DFT results

We ran r2SCAN, with faces that a learned potential relaxed and DFT didn't on Pr₄Zn₂P₂O₅ (space group R3̄m) and found that its energy of formation of a 5 nm nanocrystal based on surface slabs optimised with an ML potential instead of DFT is -2.409 eV atom⁻¹.